Calculated properties

According to r²SCAN+U, Reuss's bound at 300 K, YMoO3 (space group Pnma, no. 62) has a KR (300 K, r2SCAN+U) of 174.6 GPa.